Calculated properties

[HSE06-D3(BJ)//r2SCAN+rVV10] clean (111)A surface of InP with 2×2 reconstruction, reaction InCH3(g) → InCH3* (adsorption of a growth species), surface cell area 1.80 nm² (remark: not checked against measurements): ΔE_ads (negative when energetically favorable) = -1.98 eV
[B3LYP-D4/C-PCM] aqueous cleavage of the Si-O bond of Si(CH3)2-O in the ring Si(CH3)2O(SiH2O)3 (a cluster model of a low-k organosilicate) by water (helped by H3PO4), 1 M etchant, +3 explicit H2O, direct reaction, no adduct formed (remark: this method missed its lab check): Gibbs free energy increase at 25 °C between the two points that define the ωB97M-V barrier = 100.5 kJ mol⁻¹
[r2SCAN+rVV10//rev-vdW-DF2] elementary step HCOOH* → HCOO* + H* on F-covered Mo(321) with 10.8 preadsorbed F atoms per nm², 1.11 nm² surface supercell (remark: not checked against measurements): reaction energy with each species adsorbed separately = -0.68 eV
[HSE06 hybrid DFT] β-Si3N4 (space group P63/m), Ti on Si's site next to a vacancy of N, on the N site with 3 Si neighbours at a mean 1.73 Å, net spin 0 μB at charge +3 and 1 μB at charge +2, in a metastable form at charge +3 (remark: one charge is never the lowest (negative U); such values missed their lab check): 0 K emission peak width (FWHM) for capture of a CBM electron by the +3 charge state = 0.44 eV